First-principles data

## TiB$_3$ (C2/m, #12)
DFT-HSE06 results
average DOS within approximately ±0.2 eV of the Fermi level: 0.153 states/eV per atom

## MoAs (P6$_3$/mmc, #194)
DFT-PBEsol results
average DOS within approximately ±0.2 eV of the Fermi level: 0.482 states/eV per atom

## Cu$_3$Al$_5$ (P$\bar{6}$m2, #187), lattice parameters set to Ag$_3$Al$_5$ values
rSCAN results
average DOS within approximately ±0.2 eV of the Fermi level: 0.325 states/eV per atom

## La$_2$GaAl$_2$Ge (P$\bar{6}$m2, #187), +1% biaxial strain parallel to (0001), zero out-of-plane strain
DFT-HSE06 results
average DOS within approximately ±0.2 eV of the Fermi level: 0.367 states/eV per atom
strain energy per atom: 3.158 meV per atom
mean in-plane stress (negative in compression): 2.034 GPa

## RuW$_3$CN$_3$ (P$\bar{6}$m2, #187), lattice parameters set to NbW$_3$CN$_3$ values
WC results
average DOS within approximately ±0.2 eV of the Fermi level: 0.613 states/eV per atom

## Cu$_2$HgPbS$_4$ (I$\bar{4}$2m, #121), under 1 GPa pressure
DFT (LDA) results
average DOS within approximately ±0.2 eV of the Fermi level: 0.271 states/eV per atom

## CoNiCuSn$_2$ (P3m1, #156), +2% isotropic strain within the (11$\bar{2}$0) plane
DFT-HSE06 results
average DOS within approximately ±0.2 eV of the Fermi level: 0.387 states/eV per atom
strain energy per atom: 8.342 meV per atom
mean in-plane stress (negative in compression): 4.150 GPa

## Ta$_2$Nb$_2$CN (P3m1, #156), -1% isotropic strain within the (11$\bar{2}$0) plane
r2SCAN+SOC results
average DOS within approximately ±0.2 eV of the Fermi level: 0.367 states/eV per atom
strain energy per atom: 4.425 meV per atom
mean in-plane stress (negative in compression): -5.322 GPa

## Ti$_2$MoGe$_2$ (C2/m, #12)
DFT-r2SCAN results
average DOS within approximately ±0.2 eV of the Fermi level: 0.620 states/eV per atom
polarization-averaged intraband plasma energy: 4.113 eV
orientationally averaged ρλ figure of merit: 14.16 10⁻¹⁶ Ω m²

## K$_2$MnI$_5$Br (I4mm, #107), lattice parameters set to Rb$_2$MnI$_5$Br values
DFT-r2SCAN results
average DOS within approximately ±0.2 eV of the Fermi level: 0.312 states/eV per atom
spin polarization P close to the Fermi level: 35.01 %
max. atomic spin moment m$_s$: 3.644 μB

## SrMgAg$_2$In$_2$ (P$\bar{3}$m1, #164)
DFT (LDA) results
average DOS within approximately ±0.2 eV of the Fermi level: 0.422 states/eV per atom

## FeMn$_4$ (I4/m, #87)
DFT-r2SCAN results
remark: not the ground state; doubtful
average DOS within approximately ±0.2 eV of the Fermi level: 1.442 states/eV per atom
shear modulus (VRH average): 143.6 GPa
polycrystalline Young's modulus (Hill): 373.3 GPa
elastic constant C$_{11}$: 468.3 GPa
elastic constant C$_{12}$: 210.7 GPa
elastic constant C$_{13}$: 253.3 GPa

## Mg$_4$LaZn (P4/mmm, #123)
WC results
remark: doubtful
average DOS within approximately ±0.2 eV of the Fermi level: 0.514 states/eV per atom

## SrAlO$_3$ (Pm$\bar{3}$m, #221), [110], [001] shear strain component = +1.5%
revTPSS results
average DOS within approximately ±0.2 eV of the Fermi level: 0.725 states/eV per atom
strain energy per atom: 0.572 meV per atom
shear stress component: 1.121 GPa

## TaIr (P4/mmm)
PBEsol+SOC results
average DOS within approximately ±0.2 eV of the Fermi level: 0.760 states/eV per atom
Fermi velocity averaged over the Fermi surface: 6.100 10⁵ m/s

## IrAg$_2$Cu$_3$ (P2/m, #10)
r2SCAN+rVV10 results
average DOS within approximately ±0.2 eV of the Fermi level: 0.560 states/eV per atom